DFT results

tetragonal C4H12Cl2CoN20 [No. 104] by TASK => largest on-site spin moment 0.983 Bohr magnetons
orthorhombic Li3BrI2 [No. 44] by B3PW91 => calculated minimum vertical band gap 5.781 eV
orthorhombic SrMg2Li6 [No. 71] by HSE03 => calculated Eg 0.0 eV
monoclinic C2Cl4 [No. 14], at 2 GPa by r²SCAN+D3(BJ) => atomic volume 19 Å3/atom